BrFRb in I4/mmm was studied in TM, where its conduction-band effective mass equals 1.06 m₀.

BaIn₂O₄ in R3̄m was studied in rev-vdW-DF2, where its conduction-band effective mass equals 0.37 m₀.

Within r2SCAN, AuCl₄Li₃ in R3m is found to have a conduction-band effective mass of 0.75 m₀.

C₁₆H₆F₄N₂O₂ in P2₁/c was studied in optPBE-vdW, where its conduction-band effective mass equals 4.28 m₀.

CsTaAs2O8 in C2/m (+1% biaxial strain in the (010) plane) was studied in PBEsol (remark: doubtful), where its conduction-band effective mass equals 0.98 m₀.

HgS₄SnTl₂ in C2 was studied in LDA, where its conduction-band effective mass equals 0.43 m₀.

Ba₄Br₁₀Pb in I4/m was studied in GAM, where its conduction-band effective mass equals 1.49 m₀.

Within r2SCAN, GaO₃Sc in Pmn2₁ is found to have a conduction-band effective mass of 1.57 m₀.

β-aluminum titanate (biaxially strained by +2.4% in the (001) plane, cell otherwise fixed) was studied in PBEsol, where its conduction-band effective mass equals 2.70 m₀.

Ba2Sc3GaO8 in P3 was studied in LDA+U, where its conduction-band effective mass equals 0.48 m₀.

Within r2SCAN+D3(BJ), magnesium metagermanate in P2₁/m is found to have a conduction-band effective mass of 0.38 m₀.

Within PBEsol, Ga₅P₃Se₃ in Pmm2 is found to have a conduction-band effective mass of 0.20 m₀.